Compound & Symmetry & Functional & Remark & B0 [GPa] \\
\hline
tetragonal RuAgCo₂Al₄ & I4/mmm & BEEF-vdW & - & 159 \\
orthorhombic Na₂CdBr₄ & Cmmm & DFT-PBEsol & - & 15 \\
orthorhombic ordered AlP₀.₆₂₅Sb₀.₃₇₅ & Amm2 & DFT-HSE06 & - & 75 \\
tetragonal BaCaMnO₄ & I4mm & DFT-PBEsol & - & 107 \\
hexagonal Fe₆BSi₂ & P6̄2m & DFT-PBEsol & - & 217 \\
Pd2CuSb & Immm & PET-OMat-S (machine-learned potential) & doubtful & 131 \\
trigonal ordered Hg₀.₃₇₅Zn₀.₆₂₅S₀.₇₅Se₀.₂₅ & P3m1 & PET-MAD-S 1.6 (machine-learned potential) & - & 63 \\
triclinic Si₂₄H₅₆BiI₉N₄ & P1̄ & DFT-r2SCAN & - & 3 \\
tetragonal TaPtNi₂ & P4/mmm & DFT-r2SCAN & - & 254 \\
trigonal Cd₃BeSeTe₃ & P3m1 & PET-OMat-S (machine-learned potential) & - & 40 \\
NbCu2Al & P4/mmm & DFT-PBEsol & - & 161 \\
trigonal CoP₂O₆ & P3̄1m & DFT-PBEsol & not the ground state & 203 \\
rhombohedral Na₃VSSe₃ & R3m & DFT-PBEsol & - & 8 \\
monoclinic PbCdSn₂S₄ & P2/m & DFT-r2SCAN & - & 62 \\
tetragonal BaAgSn₆ & P4/mmm & PET-OMAD-S (machine-learned potential) & - & 43 \\
In2B2Al3As7 & R3m & PET-OMat-S (machine-learned potential) & - & 66 \\